Cl-terminated Si(100)-(2×1) (one Cl per dimer atom) vs. a-SiO2 (4.1 OH/nm²), initial uptake of MoOCl4 with no inhibitor, under 10 Pa of precursor | transition-state theory on optB88-vdW//r2SCAN+rVV10 (no better than guessing on published processes) (remark: r2SCAN+rVV10 missed its lab check on sticking probabilities; first steps on ideal surfaces, not a film's selectivity; one patch of a glass that a learned potential made; the limits are for a further step that takes 1 s or no time; the slab has a lower form; this approach missed its lab check on selectivity; uptake on Cl-terminated Si may be too low) | lower limit of the log10 uptake rate ratio (Cl-terminated Si/SiO2) at 250 °C -14.1 | lower limit of the log10 uptake rate ratio (Cl-terminated Si/SiO2) at 400 °C -13.6 | lower limit of the log10 uptake rate ratio (Cl-terminated Si/SiO2) at 550 °C -13.2 | upper bound of log₁₀ of the uptake rate on chlorine-terminated silicon relative to SiO2 at 250 °C -8.4 | upper bound of log₁₀ of the uptake rate on chlorine-terminated silicon relative to SiO2 at 400 °C -6.6 | upper bound of log₁₀ of the uptake rate on chlorine-terminated silicon relative to SiO2 at 550 °C -5.3